r2SCAN predicts that BaCo2NbN3 in P2_1/m has a volume of 14.0 Å³/atom.

r2SCAN+DMFT at 600 K with a fixed double counting, paramagnetic gives CoPd2Te2 in C2 (double counting: fixed, bands: r2scan, kelvin: 600) a paramagnet's gap by DMFT of 0.0 eV, a mass enhancement by DMFT of 1.39, an electronic heat capacity coefficient γ by DMFT, per formula unit of 11.5 mJ/(mol K²), a paramagnet's largest lasting local moment along one axis by DMFT of 0.39 μB and a largest instantaneous local moment along one axis by DMFT of 1.47 μB.